{"formula": "rubidium nickel tribromide", "sg": "P63/mmc", "xc": "DFT (r2SCAN)", "density [g/cm³]": 4.35, "energy above competing phases [meV/atom]": -18, "cohesive energy [eV/atom]": 3.11}
{"formula": "SrFeReN4", "sg": "P-42c", "xc": "DFT (r2SCAN)", "density [g/cm³]": 6.07, "energy above competing phases [meV/atom]": 173, "cohesive energy [eV/atom]": 5.10}